Computed values

Y3Ag8, (001) film, about 11 Å thick ({210} on the underlying cubic axes) by r2SCAN => work function 4.0 eV
ordered Zr3In0.25Al0.75 [P4/mmm, tetragonal], neutral interstitial Al, supercell of 32 atoms by r2SCAN (remark: doubtful: the result may have an error that comes from the set-up or the analysis) => largest shift of a host atom 2.125 Å
AuHf2Ta [P4/mmm, tetragonal] by HSE06 => density of states within about 0.2 eV of the Fermi level 0.667 states/eV per atom, mean Fermi velocity 4.835 10⁵ m/s
ZrNi5Al4 [P4/mmm], (110) surface, 6.1 Å film by PBEsol => work function 4.4 eV
CHf2Ni [Cmcm, orthorhombic], (001) facet, t_film = 10.1 Å by BLYP (remark: doubtful: it includes the strain energy of another functional's geometry) => surface energy 2.1 J/m2
Si11Sn [C222, orthorhombic], neutral missing Si atom (site 4 of 5), supercell of 24 atoms by HSE06 => computed gap between filled and empty levels 0.000 eV
V2Pt2SSe7 [Pm] by r2SCAN => density of states within about 0.4 eV of the Fermi level 0.262 states/eV per atom, spin polarisation near the Fermi level 54.14 %, largest spin moment on one atom 1.289 μB
Ca2Au3Zn4Sn [C222] by PBEsol => density of states within about 0.4 eV of the Fermi level 0.407 states/eV per atom
FNa3Te [R-3m, rhombohedral], substitutional As on the Te site, 1 in every 7 substituted by r2SCAN => lattice constant a 6.565 Å, lattice constant c 8.045 Å, mean distance from the doped site to its 12 nearest neighbours 3.251 Å, change in volume per atom -0.957 %
Hf5Ru4In [P4/mmm] by HISS => computed band gap 0.0 eV
AuBi2In8, film, in (100) orientation,, thickness t ≈ 8 Å (ordered-cell indices) by PBEsol+D3(BJ) => work function 3.8 eV
Cd5HgS2Te4 [P3m1, trigonal], substitutional Bi on the Te site (site 4 of 4), 1 in every 12 substituted by PBEsol+D3(BJ) (remark: doubtful: it includes the strain energy of another functional's geometry) => substitution energy 1.7 eV